Calculated properties

An O atom (bonded to 1 In and 3 Zn; 3.06 Å from the defect) at interstitial H (charge -1; as a hydroxyl; nearest metals Zn at 2.1 Å, Ga at 2.3 Å, Ga at 2.5 Å, In at 2.9 Å and In at 3.2 Å) in a-InGaZnO4 obtained at a quenching rate of 270 K ps⁻¹ was studied in LAK on r²SCAN geometries (remark: such values missed their lab check; a learned potential made the glass; metals trap two of the electrons, and in HSE06 such forms are almost never as stable as charge +1; includes a lasting rearrangement of the glass), where its ¹⁷O quadrupole coupling C_Q (eQV_zz/h) equals 1.94 MHz.